Computed values

melt-quenched amorphous InGaZnO4 (quench rate 3 K/ps), O atom (bonded to 1 In and 3 Zn at 2.03 to 2.33 Å), defect-free, melt-quenched sample 5; LAK on r2SCAN geometries (remark: such values missed their lab check; a learned potential made the glass); ¹⁷O quadrupolar coupling constant C_Q -2.13 MHz
splitting of a free MoClBr3 molecule into neutral MoBr3 and Cl fragments; CCSD(T)//ωB97X-D3(BJ) (remark: not checked against measurements; some of this molecule's thresholds have a large triples correction); dissociation energy at 0 K 3.40 eV
SiHI2 adsorbed on Si-terminated CoSi2(111) precovered with 4.0 (Cp) per nm², 1.49 nm² cell; rev-vdW-DF2 (remark: this method missed its lab check on clean surfaces; the layer rearranges into a higher form than its reference, and a lower one may exist; an adsorbed state may be short-lived; the clean surface's cell may differ in width); change in adsorption energy relative to the clean surface (positive = weaker binding) 1.56 eV
amorphous SiO2 with 4.1 OH per nm², reaction [C2H3O2]* + MoOF4 → F* + [C2H3O2]MoOF3 at a full inhibitor layer of acetic acid (bound by AcOH + OH* → C2H3O2* + H2O; 3.4 per nm²), less one molecule per cell,, 1.45 nm² cell, gas at 10 Pa; transition-state theory on HSE06-D3(BJ)//r2SCAN+rVV10 (remark: not checked against measurements; from a constrained structure, not a true saddle; one patch of a glass that a learned potential made; the slab has a lower form; with estimated vibrations); log10 of the net rate per site in s⁻¹ at 250 °C, ignoring competing reactions 1.5; log10 of the net rate per site in s⁻¹ at 400 °C, ignoring competing reactions 1.0; log10 of the net rate per site in s⁻¹ at 550 °C, ignoring competing reactions 0.7
CaTiO3 (perovskite, 8 f.u.) with Ca-for-Ti substitution (×1) and O vacancy (×1), stress-free P1 cell, most stable ordering found, pseudocubic frame with a ≤ b ≤ c; LDA (remark: the same calculation in PBEsol on the r2SCAN+rVV10 structure missed its lab check); ε∞,aa 5.43; ε^∞_bb 5.57; ε^∞_cc 5.51
dimerized Si(100) (2×1) fully covered by NH2/H pairs, one per dimer, with the NH2 groups in line along one side of the row, surface Si atom (bonded to N and 2 Si, and to F of the adsorbate; 1.6 Å below the adsorbate-free surface's top heavy atom) beside reacted F2 (split into 2 × F (on Si)), adsorbed at a surface density of 0.85 × 10¹⁴ per cm²; HSE06 ΔSCF on r2SCAN+rVV10 geometries (remark: other products may be lower); silicon 2p3/2 ionisation energy referred to the adsorbate-free surface's vacuum level after calibration against a single measured line 104.96 eV; XPS chemical shift of Si 2p3/2 from the substrate component 1.60 eV
wurtzite-type Al0.67Sc0.33N(0001) capacitor with Ru-terminated RuAl(001) electrodes at zero bias, abrupt-interface single-domain slab with 8 cation planes, minority cations forming ordered zigzag chains, film lattice imposed in plane on CsCl-type RuAl; PBEsol on r2SCAN+rVV10 geometries (remark: the same calculation in HSE06 missed its lab check; the electrode is strained by up to 5.5%); electron Schottky barrier height with polarization pointing away from the interface 1.15 eV; electron Schottky barrier height with polarization pointing toward the interface 0.58 eV; Schottky barrier for holes ΦBp (P away from the contact) 1.52 eV; φBp at the interface where P points from the film into the electrode 2.08 eV
dissociation of adsorbed CH2CHCH2 into adsorbed CH2CH and CH2 on the Si-terminated NiSi2(111) surface; harmonic transition-state theory on r2SCAN+rVV10//rev-vdW-DF2 (remark: the same calculation in rev-vdW-DF2 missed its lab check on barriers); log10 k_fwd (s⁻¹) at 200 °C -4.9; log10 k_fwd (s⁻¹) at 300 °C -1.6; log10 k_fwd (s⁻¹) at 400 °C 0.8; log10 of the reverse reaction rate per site in s⁻¹ at unit coverages and 300 °C 3.0